Calculated properties

Compound; Symmetry; System; Functional; Remark; Result; experiment
tetragonal Ge2 In1 Y2; P4/mbm, tetragonal; -; r²SCAN; -; computed energy gap 0.00 eV; -
tetragonal Ag2 Bi2 Sr1; P4/nmm, tetragonal; -; HSE06 with spin-orbit coupling; -; SOC-induced band gap narrowing (HSE06) 0.00 eV; -
orthorhombic La1 O8 Ru1 Sr3 Zn1; Amm2, orthorhombic; -; r²SCAN+rVV10; the magnetic order is undecided; magnetic moment 0.00 μB per atom; -
polar orthorhombic HfO2; Pca21, orthorhombic; (210) surface; r²SCAN; about 0.8 eV more on a face of like energy; "electron affinity χ from a semilocal functional 2.06 eV; ionization energy (IE) calculated with a semilocal XC functional 7.00 eV"; HfO2 (phase not stated): electron affinity = 2.5 eV
Rh2CdGe; P4/mmm; -; r²SCAN; -; magnetic moment 0.00 μB per atom; -
tetragonal Si4 Y5; P41212, tetragonal; -; r²SCAN; -; "modulus of rigidity (G) 43 GPa; Young's modulus E 109 GPa"; -
orthorhombic Fe1 Ta24 W7; Fmmm, orthorhombic; -; r²SCAN; the magnetic order is undecided; magnetic moment 0.01 μB per atom; -
Cs2AgNbSe4; Fddd; -; r²SCAN+rVV10; -; "crystallographic density Dx 4.70 g/cm^3; E_compound − E_competing phases -24 meV atom⁻¹; cohesive energy of the solid 3.90 eV atom⁻¹"; -
orthorhombic Ga1 Pd1 Sc1; Pnma, orthorhombic; -; r²SCAN; -; "elongation of the Wulff shape 1.02; flatness of the crystal's equilibrium form 1.23; area fraction of the dominant facet family in the Wulff shape 28 %; average surface energy of the equilibrium crystal shape 1.417 J m-2; formation energy ΔEf for a 5 nm crystallite -0.699 eV atom⁻¹; particle sphericity from the Wulff construction 0.94"; -
TaW7; Im-3m; -; r²SCAN; -; formation energy from the elements -0.06 eV atom⁻¹; -
monoclinic Cd5 O6 Zn1; C2/m, monoclinic; neutral Cd vacancy defect (VCd), Cd-rich; r²SCAN; -; formation energy E_f 4.01 eV; -
cubic Cu1 In5 S4 Se4; F-43m, cubic; -; r²SCAN; -; atomic volume 23.7 Å3/atom; -
σ-Ta2Ir; -; (301) surface; r²SCAN; -; surface energy σ 3.01 J m-2; -
beta-Ga2Se3; -; (010) surface; r²SCAN; -; surface energy σ 0.38 J m-2; -
monoclinic Cd(C4H4N2)(SCN)2; C2/m, monoclinic; -; G0W0@r²SCAN; -; computed Eg^G₀W₀ 4.66 eV; -
trigonal La2 Mg7; P-3m1, trigonal; -; r²SCAN+rVV10; -; "average surface energy of the equilibrium crystal shape 0.982 J m-2; flatness of the crystal's equilibrium form 1; elongation of the Wulff shape 1; particle sphericity from the Wulff construction 0.97; formation energy ΔEf for a 5 nm crystallite 0.097 eV atom⁻¹"; -
orthorhombic B3 Nb2; Cmcm, orthorhombic; interstitial H (H_i); r²SCAN; -; "binding energy (BE) of one additional H atom -0.79 eV; V(host + one H atom) − V(host) 2.3 Å^3; difference in total cell magnetic moment (with minus without one interstitial H atom) 0.00 μ_B"; -
orthorhombic Ir2 W1; Pnma, orthorhombic; -; r²SCAN; -; "crystallographic density Dx 21.50 g/cm^3; E_compound − E_competing phases -22 meV atom⁻¹; cohesive energy of the solid 7.77 eV atom⁻¹; density of states at the Fermi level 0.25 per eV per atom"; -
monoclinic N2 S1 Te2 Y4; C2/m, monoclinic; -; G0W0@r²SCAN (with r²SCAN's spin-orbit coupling added); -; "computed minimum direct band gap (G0W0+SOC) 2.25 eV; computed minimum direct gap minus fundamental gap from G0W0 with spin-orbit coupling 0.23 eV"; -
triclinic Ag24 F48 Mg7 Sn1; P-1, triclinic; -; r²SCAN; -; bulk modulus B0 68 GPa; -
SrPr7Ni8Bi8; F-43m; -; HSE06; -; atomic volume 24.4 Å3/atom; -
monoclinic Bi2 O6 S1; C2/c, monoclinic; interstitial Zn (Zn_i); the study of a defect (r²SCAN, against HSE06's band edges); -; "defect formation energy for a midgap Fermi level, minimized over the allowed atomic chemical potentials 2.56 eV; interstitial formation energy at mid-gap (elemental reference) 1.18 eV"; -
RbAsCl4; P21/c; -; r²SCAN+rVV10; -; magnetic moment 0.00 μB per atom; -
Mn2Ni; Pnma; -; r²SCAN; -; ΔE = E(FM) − E(lowest order, noncollinear included) 59 meV per magnetic atom; -